Computed values

crystal	symmetry	functional	distance to the next valence band [eV]
triclinic Ba₃Nb₂O₂(PO₄)₄	P1̄, #2	DFT-r2SCAN	0.13
rhombohedral Ba₂SI₂	R3̄m, #166	r²SCAN+rVV10	0.09
tetragonal TbDyCu₂O₂Se₂	P4mm, #99	DFT-r2SCAN	0.00
BaNb2Xe5F22	Fmmm	DFT-r2SCAN	0.12
C13H21BrN2O	P-1	r²SCAN+rVV10	0.00
Ag₈SiSe₆ argyrodite	Pmn2₁, #31	DFT-r2SCAN	0.02
monoclinic Sm(IO₃)₃	P2₁/c, #14	DFT-r2SCAN	0.00
trigonal Sc₂CI₂	P3̄m1, #164	r²SCAN+rVV10	0.00
monoclinic ordered Mg₀.₅Hg₀.₅SeO₄	C2/m, #12	DFT-r2SCAN	0.11
CsDyMo2O8	P2/c	DFT-r2SCAN	0.00
cubic Cs₂PoCl₆	Fm3̄m, #225	r²SCAN+rVV10	0.46
rhombohedral Sc(HCO₂)₃	R3̄c, #167	r²SCAN+rVV10	0.00